DFT results

Calculations on Ti₄InN₃(0001) in P6₃/mmc with r2SCAN meta-GGA (remark: on (0001), N next to In and Ti, H to Ti) yield a barrier to splitting gaseous NH3 in r2SCAN of 0.49 eV, a barrier to splitting adsorbed NH3 in r2SCAN of 0.99 eV, a transition-state energy for splitting NH3 in r2SCAN of 0.486 eV and an energy of NH3's fragments side by side in r2SCAN of -1.17 eV.
Calculations on CuLaLiGe₂(112) in I4̄m2 with r2SCAN meta-GGA (remark: on (112), N next to La and Li, H to Ge and La) yield a barrier to splitting gaseous NH3 in r2SCAN of 0.09 eV, a barrier to splitting adsorbed NH3 in r2SCAN of 0.95 eV and a transition-state energy for splitting NH3 in r2SCAN of 0.088 eV.
With r2SCAN meta-GGA, we obtain for Zn₁₆Cu₇Zr₆(100) in Fm3̄m (remark: on (100), with the saddle 0.18 eV below the gas) a barrier to splitting gaseous NH3 in r2SCAN of 0.00 eV.
Calculations on Dy₆TlS₄(131) in C2/m with r2SCAN meta-GGA (remark: on (131), with the saddle 0.15 eV below the gas) yield a barrier to splitting gaseous NH3 in r2SCAN of 0.00 eV.
Calculations on Cu₄Zr₃Ge₂(112̄1) in P6̄2m with r2SCAN meta-GGA (remark: on the Cu side of (11−21), with the saddle 0.61 eV below the gas) yield a barrier to splitting gaseous NH3 in r2SCAN of 0.00 eV.
With r2SCAN meta-GGA, we obtain for Cu₅ZrB₂(103) in Immm (remark: on (103), with the saddle 0.15 eV below the gas) a barrier to splitting gaseous NH3 in r2SCAN of 0.00 eV.
Calculations on ZrSc₄N₅(310) in I4/m with r2SCAN meta-GGA (remark: on (310), with the saddle 0.10 eV below the gas) yield a barrier to splitting gaseous NH3 in r2SCAN of 0.00 eV.